[B3LYP-D4/C-PCM with no outer waters] singly charged C2H3O2S anion in the aqueous phase, singlet, protonated at thiol S; ligand, in any protonation state: thioglycolate: length of the S–H bond to the most positive H atom = 1.350 Å, zero-point energy = 127.3 kJ mol⁻¹